{"formula": "HfO2: the (−111) surface of monoclinic HfO2 with 1 O and 4 H added, structure f5702d", "xc": "r2SCAN", "energy from the start [eV]": -2.44}
{"formula": "Cu: the Cu(111) surface with 1 O and 1 Si added, structure 3741f5", "xc": "PBEsol", "energy from the start [eV]": -0.25}
{"formula": "Si: silicon with 1 O and 3 H added, in charge state −1, structure 8a909e", "xc": "PBEsol", "energy from the start [eV]": -0.66}
{"formula": "Ge: germanium with 1 B, 1 Sn and 2 H added, and 3 Ge removed, in charge state −1, structure 2c7db8", "xc": "PBEsol", "energy from the start [eV]": 0.60}
{"formula": "In2O3: In2O3 with 1 N, 2 O and 1 H added, structure 3b6ca1", "xc": "PBEsol", "energy from the start [eV]": -0.58}
{"formula": "Al2O3: α-Al2O3 with 1 N added and 3 O removed, in charge state +1, structure d544ec", "xc": "PBEsol", "energy from the start [eV]": 0.08}
{"formula": "GaN: GaN with 4 H added, structure 56cb5c", "xc": "PBEsol", "energy from the start [eV]": -3.20}
{"formula": "SiC: 4H-SiC with 2 C added and 1 Si removed, structure 3d4814", "xc": "PBEsol", "energy from the start [eV]": -2.29}
{"formula": "SiO2: α-quartz with 1 F, 2 Ge and 2 O added, and 2 Si removed, in charge state −1, structure 7eeeb1", "xc": "PBEsol", "energy from the start [eV]": -2.60}